Fe2Be [I4/mcm], (312) surface by DFT-r2SCAN => γ_surf 2.64 J/m2
hemimorphite (Zn4Si2O7(OH)2·H2O), (110) surface plane by DFT-r2SCAN => γ_surf 0.55 J/m2
Ba3Ag3Au2 [Cmcm], (001) surface by DFT-r2SCAN => γ_surf 0.48 J/m2
zinc orthostannate (110) [P4122] by r2SCAN+rVV10 => γ_surf 1.42 J/m2
In3Mg2Y (131) [Cmmm] by DFT-r2SCAN => γ_surf 0.80 J/m2
TaNbC2 [R-3m], (10-14) surface by DFT-r2SCAN => γ_surf 1.62 J/m2
Al3Sc7 (101) [Immm] by DFT-PBEsol => γ_surf 1.48 J/m2
Os2Zr4N (210) [Fd-3m] by DFT-r2SCAN => γ_surf 2.36 J/m2
WMn2Ni9 [P4/mmm], (001) surface by DFT-r2SCAN => γ_surf 2.35 J/m2
FeC3O3S (100) [P-1], NM calculation by DFT-r2SCAN => γ_surf 0.03 J/m2
GaMnBiO5 (121) [Pbam] by r2SCAN+U => γ_surf 1.02 J/m2
La2In3Sn3 [P4mm], (112) surface by DFT-r2SCAN => γ_surf 0.63 J/m2
SnP4O12 (110) [Pbcn] by DFT-r2SCAN (remark: perhaps lowered by a distortion) => γ_surf 0.70 J/m2
ZnCaSeS (20-21) [P3m1] by DFT-r2SCAN (remark: may be polar) => γ_surf 0.48 J/m2
BaRhSn4 [Pmma], (001) surface by DFT-r2SCAN => γ_surf 0.44 J/m2
IrRbS2 (10-14) [R-3m] by r2SCAN+rVV10 => γ_surf 0.68 J/m2
GaNbZr (11-20) [P63/mmc] by DFT-r2SCAN => γ_surf 2.02 J/m2
Co4CuS8 (100) [F-43m], NM calculation by DFT-r2SCAN => γ_surf 0.48 J/m2
Ni4Fe (101) [I4/m] by DFT-r2SCAN => γ_surf 2.59 J/m2
Fe7Rh [Im-3m], (411) surface by DFT-r2SCAN => γ_surf 2.56 J/m2
gamma-magnesium hydride (001) [Pbcn] by r2SCAN+rVV10 => γ_surf 0.78 J/m2
GaSrP (010) [Cmcm] by DFT-r2SCAN => γ_surf 0.47 J/m2
C8N2F4 (31-1) [C2] by r2SCAN+rVV10 => γ_surf 0.13 J/m2
Ga7PdBa2 (111) [P4mm] by DFT-r2SCAN => γ_surf 0.82 J/m2